Within PBEsol on r2SCAN geometries, vacancy-assisted Rh migration in Ni$_{2}$Si [Pnma] (on Ni's site, paired with a vacancy of Ni, axes b < a < c, rich limits set by the pure elements or spontaneous vacancies, ignoring other compounds) (remark: the same calculation in r2SCAN missed its lab check; diffusion in real samples may be far faster) is found to have a Q with thermal equilibrium vacancies (Ni-rich limit) of 2.44 eV and a Q with thermal equilibrium vacancies (Si-rich limit) of 1.51 eV.
Ti on C's site in 3C-SiC [F-43m] (charge +1, 1 unpaired electron, Ti relaxed off the site, like an interstitial beside a vacancy, no free-carrier scattering, 1e20 defects/cm³) was studied in PBEsol (partly with r2SCAN force constants) + T-matrix and Boltzmann transport (remark: the same calculation in r2SCAN missed its lab check on dopants that give free carriers; the defect's scattering is probably a little low; leaves out scattering by the defect's spin or reorientation; from a small supercell, whose images affect the defect strongly; sensitive to a small gap between the defect's levels), where its average phonon-defect scattering rate at 2 THz due to force-constant changes only equals 0.43 ns⁻¹, its average phonon-defect scattering rate at 3 THz due to force-constant changes only equals 2.8 ns⁻¹, its average phonon-defect scattering rate at 4 THz due to force-constant changes only equals 13 ns⁻¹, its average phonon-defect scattering rate at 6 THz due to force-constant changes only equals 230 ns⁻¹, its average phonon-defect scattering rate at 8 THz due to force-constant changes only equals 200 ns⁻¹ and its average phonon-defect scattering rate at 12 THz due to force-constant changes only equals 200 ns⁻¹.
Within rev-vdW-DF2, the fluorine atom adsorbed on the (111) surface of rhodium (the most weakly bound atom of an adsorbed layer of 5.3 F atoms/nm² (3 per cell), with the others left on the surface, most stable site) is found to have a vibrational wavenumber of F in the frozen host (lowest of its three modes) of 98 cm^-1, an intermediate frequency among the three frozen-host vibrational modes of the fluorine atom of 102 cm^-1 and a F vibrational frequency (highest of three modes, frozen lattice) of 331 cm^-1.
Y-doped zinc-blende ZnO (8.33% of cation sites) with 4.17% compensating cation vacancies (stress-free, one quasi-random Zn42Y4O48 cell) was studied in HSE06 on r2SCAN+rVV10 geometries (remark: this method missed its lab check), where its calculated E$_{gap}$ (counting any defect levels) equals 2.75 eV.
Within r2SCAN, a Be-on-Ti substitution in TiSi [Pnma] (remark: not checked against measurements) is found to have a defect formation energy of dissolved Be, chemical potentials fixed by bulk Be and bulk Ti of 3.45 eV.
An O atom (bonded to 4 In; 3.04 Å from the defect) at an O vacancy (charge 0; the missing O was bonded to 2 In and 1 Ga; nearest metals In at 1.5 Å, In at 1.8 Å, Ga at 2.2 Å, In at 3.6 Å and Ga at 3.7 Å) in amorphous In-Ga-Zn oxide (In:Ga:Zn = 3:2:1) was studied in LAK on r2SCAN geometries (remark: such values missed their lab check; a learned potential made the glass; the structure isn't a minimum in HSE06; the sign means little, as η is near 1), where its ¹⁷O C_Q equals -1.84 MHz.
A C-on-Si substitution neighboring a Ti-on-Si substitution in β-Si$_{3}$N$_{4}$ (net spin 1 μB at charge -1 and 0 μB at charge -2, in a metastable form at charge -1) was studied in DD-r2SCAN (remark: the spin is unsure), where its generalized coordinate change ΔQ, charge states -1/-2 equals 1.95 amu^½ Å and its largest atom displacement on changing charge state, -1/-2 equals 0.31 angstrom.
the reactant-side complex of gas-phase oxygen transfer Pt(CH$_{3}$)$_{2}$(CO) + N$_{2}$O → PtO(CH$_{3}$)$_{2}$(CO) + N$_{2}$ (singlet) was studied in ωB97X-D3(BJ), where its N–O distance (bond broken in the reaction) equals 1.19 angstrom, its Mayer bond order (MBO) of the N–O bond cleaved during the reaction equals 1.52, its Pt–O separation for the bond created by the reaction equals 2.40 angstrom and its Pt-O MBO (bond formed on reaction) equals 0.11.
Within B3LYP-D4/C-PCM, the transition state in the aqueous oxidation of the Si-Ge bond of SiH2(GeH3)-GeH3 (a cluster model of SiGe) by H2O2 (no further explicit waters, etchant at 1 mol/L, one-step oxidation; at this point: Si-O forms, Ge-O forms, Si-Ge breaks and O-O breaks) is found to have a Si–Ge distance to the leaving group of 2.414 angstrom, a modulus of the imaginary frequency ω$_{i}$ of 146 cm^-1, an internuclear distance of the nascent Si–O bond of 2.138 angstrom and an angle of the bond being formed to the leaving-group bond of 77 °.
atomic N on fluorinated rutile-type GeO$_{2}$(110) bearing 5.6 atop and 5.6 bridge-bonded F per nm² (coverage 0.93 per nm², reacted: NF (with F from the surface, on Ge)) was studied in rev-vdW-DF2//r2SCAN+rVV10 (remark: not checked against measurements; depends on the slab's thickness; other products may be lower), where its reactive adsorption energy relative to the gas-phase molecule (negative = exothermic) equals -0.84 eV.
oxygen vacancy with incorporated sulfur near the interface between amorphous ZrO$_{2}$ and the amorphous Al$_{2}$O$_{3}$ beneath it (0.1 Å into the amorphous Al2O3 from interface 1) was studied in HSE06 (remark: one site in one model; the defect moves or rebonds away from this site; this method missed its lab check), where its Fermi contact coupling of 33S at the atom carrying the most spin, charge state +5 equals 41.2 MHz.
Within r2SCAN, missing O atom near the interface of amorphous La$_{2}$O$_{3}$ with amorphous SiO$_{2}$ (2.4 Å into the amorphous La2O3 from interface 1, at a site bonded to 3 La, Fermi level at the VBM of amorphous La2O3, against O2 molecules) (remark: one site in one model; a lower structure may be missing; not checked against measurements) is found to have a formation energy (q = +2) of 0.21 eV.
Interstitial C in Hf [P63/mmc] (most stable site, C next to 6 Hf) was studied in r2SCAN, where its d$_{min}$(C-Hf) equals 2.24 angstrom and its d(C–nearest ideal Hf site) equals 2.23 angstrom.
The etch reaction ScF3(s) + 2 CH3SH(g) → ScF(SCH3)2(g) + 2 HF(g) of bulk solid ScF$_{3}$ [Pm-3m] was studied in HSE06-D3(BJ)//r2SCAN+rVV10 (remark: only r2SCAN+rVV10 has a lab check's verdict), where its net reaction energy per atom removed equals 5.39 eV.
An O atom (neighbours Zn at 2.01 Å (which has 5 O), In at 2.20 Å (6 O), In at 2.21 Å (6 O), In at 2.22 Å (4 O); 2.66 Å from the defect) at an O vacancy holding two H (charge 0; as two H on metals; the missing O was bonded to 3 In and 1 Zn; nearest metals In at 2.0 Å, Zn at 2.1 Å, In at 2.2 Å, In at 2.3 Å and Zn at 3.6 Å) in a-In–Ga–Zn–O with cation ratio In:Ga:Zn = 2:1:2 was studied in r2SCAN ΔSCF (remark: not checked against measurements; a learned potential made the glass), where its O 1s BE shift vs. mean O BE of the defect-free film equals -0.42 eV.
the reaction Mo(CH2CHCH2)Cp(CO)2* → MoCp(CO)2* + CH2CHCH2* on Mo(321) precovered with 10.8 H per nm² (1.67 nm² cell) was studied in r2SCAN+rVV10//rev-vdW-DF2 (remark: the same calculation in rev-vdW-DF2 missed its lab check on clean surfaces' barriers; the clean surface was searched harder than the layer; the clean surface's value is doubtful; it binds differently on the clean surface), where its coverage-induced shift of the transition-state energy from its clean-surface value, both relative to the gas phase equals 2.89 eV.
Within r2SCAN, a Cd-on-In substitution neighboring a Si-on-In substitution in zinc blende InP (charge 0, Cs symmetry, local vibrational mode: the 5th highest of 8 found about its light atoms, mostly of atoms other than the defect's Si, in a phonon gap) (remark: its lab check passed, but had no case like this; further local modes may be missing) is found to have a ν$_{harm}$ of 270 cm^-1.
An O atom (bonded to 2 In and 2 Ga at 1.95 to 2.25 Å) in amorphous In-Ga oxide (In:Ga = 1:5) (defect-free, quenched sample 4) was studied in r2SCAN with semicore states (remark: such values missed their lab check; a learned potential made the glass), where its ¹⁷O C_Q equals 2.59 MHz.
Within B3LYP-D4/C-PCM with no outer waters, [B(C$_{2}$H$_{3}$O$_{2}$)$_{2}$(OH)(H$_{2}$O)] (solvent: water) (tetrahedral, singlet, ligand bound by 2 carboxyl O; ligand, in any protonation state: acetate) is found to have a shortest B–ligand bond distance among the carboxyl O donors of 1.473 angstrom, a maximum B–O(carboxyl) bond distance of 1.479 angstrom, a B–OH distance of 1.399 angstrom and a B–O(water) bond distance of 1.583 angstrom.
Within r2SCAN with HSE06 band edges, a B-on-O substitution in orthorhombic SrBi$_{2}$Ta$_{2}$O$_{9}$ [Cmc2$_{1}$] (on the 8b site with 1 Ta neighbours at a mean 1.89 Å, in the growth that favours it most, with chemical potentials relative to the elements of -3.26 eV for B and -2.25 eV for O) (remark: a lower state may be missing; not checked against measurements) is found to have a formation energy at the VBM for charge state -3 of 17.76 eV.
Within HSE06 on r2SCAN geometries, an O atom (bonded to 4 In; 3.48 Å from the defect) at interstitial H (charge +1; as a hydroxyl; nearest metals In at 2.6 Å, In at 2.7 Å, In at 2.7 Å, In at 2.8 Å and In at 2.8 Å) in a-In-Zn-O (cation ratio In:Zn = 5:1) (remark: such values missed their lab check; a learned potential made the glass; the sign means little, as η is near 1) is found to have a ¹⁷O C_Q of -1.94 MHz.
the aqueous conversion of [Fe(C2H3O2)3(H2O)3] (octahedral, sextet, ligand bound by 3 carboxyl O) to [Fe(C2H3O2)3(H2O)] (pentagonal bipyramidal, sextet, ligand bound by 6 carboxyl O) (balanced by liquid water; ligand, in any protonation state: acetate) was studied in ωB97M-V/SMD//B3LYP-D4 with 12 explicit outer waters and a learned potential's vibrations (remark: not checked against measurements; unsure by about 10 kJ/mol), where its standard Gibbs energy difference (products − reactants) at 25 °C equals 17.0 kJ/mol.
CC(O)O on the (10-15) surface of ruthenium precovered with 14.8 oxygen atoms per nm² (1.35 nm² cell) was studied in rev-vdW-DF2 (remark: the layer rearranges into a higher form than its reference, and a lower one may exist; the search may have missed a lower arrangement of the layer), where its Bader net charge Q$_{ads}$ equals -0.95 e, its work-function difference between the surface with and without the adsorbate equals 0.30 eV and its maximum harmonic vibrational wavenumber of the adsorbate equals 1695 cm^-1.
Within collision-limit rate theory on PBE0-D3(BJ)//ωB97X-D3(BJ), the gas-phase reaction of YCl$_{3}$ with CH$_{3}$CH(CH$_{3}$)OH to form Y(CH$_{3}$CH(CH$_{3}$)O)Cl$_{2}$ by proton transfer and HCl elimination (remark: the same calculation in ωB97M-V missed its lab check on rates; no saddle was found, and the real rate may be far lower; the pair may be trapped as a complex) is found to have a log10 k$_{∞}$ at 100 °C (upper limit, k$_{∞}$ in cm³ molecule⁻¹ s⁻¹) of -14.3, a log10 k$_{∞}$ at 200 °C (upper limit, k$_{∞}$ in cm³ molecule⁻¹ s⁻¹) of -13.4, a log10 k$_{∞}$ at 300 °C (upper limit, k$_{∞}$ in cm³ molecule⁻¹ s⁻¹) of -12.8 and a log10 k$_{∞}$ at 400 °C (upper limit, k$_{∞}$ in cm³ molecule⁻¹ s⁻¹) of -12.4.